First-principles data

Calculations on interstitial hydrogen in amorphous indium gallium zinc oxide (In:Ga:Zn = 1:3:2) (charge -1, with H bonded to In at 1.84 Å, In at 2.29 Å, and 2.47 Å from the nearest O) with r2SCAN meta-GGA (remark: a learned potential made the glass; this method's wavenumbers just missed their lab check) yield a highest harmonic vibrational frequency of H of 1446 cm-1 and a H Bader charge of -0.47 e.
With GGA-PBEsol, we obtain for the tetragonal (P42/nmc) phase of ZrO2 doped with Ga on 6.25% of cation sites, with 1.56% of the O sites vacant for charge compensation (clamped to the polar phase's (001) plane at -2% biaxial strain, in its own lowest orientation, one quasi-random Zr30Ga2O63 cell) (remark: not checked against measurements) a one third of the trace of the optical dielectric tensor of 5.51.
Calculations on the gas-phase electron-impact dissociative ionization e + SbHF2 → SbF2⁺ + H + 2e with B2GP-PLYP-D3(BJ)//ωB97X-D3(BJ) (remark: not checked against measurements) yield a thermochemical threshold at 0 K of 11.23 eV.
Calculations on Ag in place of one Si atom in the top plane of the Si-terminated CoSi2(111) surface with RPBE on rescaled rev-vdW-DF2 geometries (remark: the same calculation in rev-vdW-DF2 missed its lab check on pure metals; the thin clean slab is slightly more stable with its upper planes slid) yield a formation energy of substitutional Ag on the Si site (referenced to the elemental solids) of 1.14 eV and an E_seg (vs. equivalent site 6.1 Å deep, negative when this site is preferred) of -1.07 eV.
Calculations on a freestanding ZrO2 membrane with (101) faces and 5 cation layers, derived from the tetragonal P42/nmc polymorph (indexed on a 3.6 × 3.6 × 5.2 Å cell, with 4 HF taken up on each face per 45 Å² cell) with one-shot HSE06 on r2SCAN+rVV10 orbitals and geometries (remark: this method missed its lab check; sensitive to the arrangement of H; the k-mesh can miss a band edge) yield an ionisation potential from the bulk valence band maximum averaged over the two faces of 8.12 eV.
Calculations on the reaction CH3CHCHC* → CH2CHCHC* + H* on Al-terminated Al3Ti(110) with RPBE//rev-vdW-DF2 yield an intrinsic activation energy of the surface step, from the adsorbed reactant of 1.28 eV.
Calculations on monoclinic (P21/c) HfO2 with Al on 6.25% and Y on 6.25% of cation sites and compensating vacancies on 3.12% of O sites (stress-free, one quasi-random Hf28Al2Y2O62 cell) with r2SCAN+rVV10 yield an average Bader charge of Al of 2.59 e, an average Bader charge of Hf of 2.71 e, an average Bader charge of Y of 2.24 e and an average Bader charge of O of -1.38 e.
With rev-vdW-DF2, we obtain for the Cu(110) slab with a single Ag-for-Cu substitution at 3.7 Å depth (remark: this method missed its lab check on pure metals) a formation energy of substitutional Ag on the Cu site (referenced to the elemental solids) of 0.41 eV.